We ran Boltzmann equation in the hybrid HSE06 on Ba2CaP2 in P21/c and found that its share of the lattice thermal conductivity that is tunnelling between modes at 300 K by the Boltzmann equation in HSE06 is 22.48 %, its ratio of the lattice thermal conductivity in HSE06 at 300 K in the best direction to that in the worst is 1.21, its lattice thermal conductivity in HSE06 at 300 K in the worst direction is 0.77 W/(m K), its mean width of the phonons, as a share of their frequency, in HSE06 at 300 K is 3.1 % and its mean lattice thermal conductivity at 300 K by the Boltzmann equation in HSE06 is 0.87 W/(m K).
When AlAs (aluminium arsenide) is calculated with DFT-r2SCAN, the density is 3.70 g/cm³, the energy above competing phases is -626 meV/atom and the cohesive energy is 3.86 eV/atom. As measured, AlAs (F-43m) has a density of 3.76 g/cm³ (zincblende) and a cohesive energy of 3.88 eV per atom (zincblende).